First-principles data

compound, case, method, remark, ¹¹⁵In C_Q [MHz]
amorphous InGaZnO4 (cooled at 270 K/ps), "In atom (bonded to 5 O; 3.97 Å from the defect) at interstitial H (charge -1; as H on metal; nearest metals Zn at 1.6 Å, In at 2.1 Å, Ga at 2.3 Å, Ga at 2.9 Å and Ga at 3.0 Å)", LAK on r²SCAN geometries, "such values missed their lab check, which had only other elements; a learned potential made the glass; usually not the lowest form at this charge", 341